Formula, Symmetry, System, Method, Remark, Result, measured
CaAgSb, No. 62, -, hybrid DFT (HSE06), doubtful: it includes the strain energy of another functional's geometry, energy of formation -0.78 eV per atom, -
theta-TaN, No. 187, "molybdenum-for-tantalum substitution (Mo_Ta), 1 of 18 replaced", PET-MAD-S 1.6 (machine-learned potential), -, substitution energy 1.70 eV, -
TaNb6, I4/mmm, "neutral Ta-on-Nb antisite (site 2 of 3), 35-atom cell", hybrid DFT (HSE06), -, density of states within about 0.4 eV of the Fermi level 1.179 states/eV per atom, -
FeF2, C2/m, "(110) surface, 9.2 Å film", PBEsol+DMFT, not the ground state, calculated band gap 4.29 eV, -
K2S2O5, No. 11, "nitrogen-for-oxygen substitution (N_O) (site 1 of 3), 1 of 20 replaced", SCAN+rVV10, doubtful: it includes the strain energy of another functional's geometry, substitution energy 4.35 eV, -
TaMo3, No. 129, -, PET-OMAD-S (machine-learned potential), -, volume 15.8 Å³ per atom, -
NiTcBr6, P-31m, -, PBEsol+SOC, -, "largest orbital moment on one atom, in size 0.056 μB", -
TaNbIn, No. 107, "neutral tantalum vacancy defect (Vac_Ta), 27-atom host supercell, chemical potentials taken from the elemental phases", hybrid DFT (HSE06), doubtful: it includes the strain energy of another functional's geometry, defect formation energy 2.13 eV, -
Rb2SrSnTe4, No. 121, -, DFT-PBEsol, -, calculated band gap 1.04 eV, -
Ag2CdGeSeTe3, Cm, "(010) surface, 4.4 Å film", DFT-PBEsol, -, calculated band gap 1.19 eV, -
FeCr2S4 (010) surface, No. 12, 4.7 Å slab, DFT-PBEsol, -, net moment 0.20 μB per atom, -
Sc3Zr, C2/m, "Nb substituting for Sc (site 1 of 3), 1 in 24", DFT-PBEsol, -, substitution energy 0.32 eV, -
IrIn2O6 (001) surface, No. 58, 17.4 Å slab, DFT-PBEsol, -, density of states within about 0.2 eV of the Fermi level 0.586 states/eV per atom, -
Ca2SiO4, No. 15, -, hybrid DFT (HSE06), -, lattice constant a 5.755 Å; lattice constant b 11.07 Å; lattice constant c 6.582 Å; density 2.994 g/cm³; mean distance to the nearest neighbour 1.829 Å; β of the conventional cell 114.3 °, "Ca2SiO4 (larnite (β), P21/c): density 3.33 g/cm³ (X-ray density)"
TaV3Te8, No. 187, "arsenic-for-tellurium substitution (As_Te) (site 4 of 4), 1 of 24 replaced", r²SCAN+D3(BJ), doubtful, net spin moment of the cell 11.79 μB, -
V7Sn, I4/mmm, "Nb substituting for V (8-fold site), 1 in 28", DFT (r2SCAN), -, density of states within about 0.4 eV of the Fermi level 1.106 states/eV per atom, -